Computed values

r²SCAN+SOC predicts that the neutral Zr vacancy (VZr) (12-fold site) in Zr4N in Pm-3m, #221 (40-atom supercell, N-rich conditions) (remark: doubtful) has a formation energy of 1.30 eV.
r²SCAN+rVV10 predicts that the neutral Sc vacancy (VSc) in ScPt3Al2 in P6_3/mmc, #194 (simulation box of 48 atoms) has a density of states within about 0.4 eV of the Fermi level of 0.289 states/eV per atom.
PET-MAD-S 1.6 (machine-learned potential) gives the (1 0 1) face of PtAu4 in I4/m, #87 (film 3.4 angstroms in thickness) a surface energy of 1.22 J/m².
SG4 predicts that substitutional Sb on the Te site (SbTe) in Cu3NbSe3Te in R3m, #160 (1 of 4 replaced) has a substitution energy of 1.51 eV.
DFT (PBEsol) predicts that the (11-20) face of BaAgZn2 in R3m, #160 (film 9.0 angstroms in thickness) has a density of states within about 0.2 eV of the Fermi level of 0.754 states/eV per atom.
DFT (PBEsol) predicts that a neutral Al vacancy (11-fold site) in Ag2Cu3Al8 in Cmmm (26-atom cell) has a density of states within about 0.4 eV of the Fermi level of 0.279 states/eV per atom.
hybrid DFT (HSE06) predicts that Au2CuIn2Sn in R3m, #160 has a density of states within about 0.4 eV of the Fermi level of 0.305 states/eV per atom.
DFT (PBEsol) gives the (1 0 0) face of SrRuZnP in P4/nmm, #129 (film 11.8 angstroms in thickness) a surface energy of 0.88 J/m².
DFT (PBEsol) predicts that Zr6RuPt2Si6 in Immm, #71 has a density of states within about 0.4 eV of the Fermi level of 0.584 states/eV per atom and an energy of mixing from Zr2RuSi2 and Zr2PtSi2 in the Immm structure of 3.407 meV/atom.
DFT (r2SCAN) gives neutral Sn on the Sc site (SnSc) in ScNiSn in P-62m, #189 (simulation box of 27 atoms) a mean outward shift of the defect site's first shell of neighbours of 0.005 Å and a largest shift of a host atom of 0.179 Å.
DFT-LDA gives ordered MgMo0.75W0.25N2 in Imm2, #44 a calculated band gap of 0.68 eV.
DFT-LDA predicts that substitutional Se on the Te site (SeTe) (site 1 of 2) in Y8Bi3SbTe4 in R-3m, #166 (1 of 8 replaced) has a density of states within about 0.4 eV of the Fermi level of 0.423 states/eV per atom.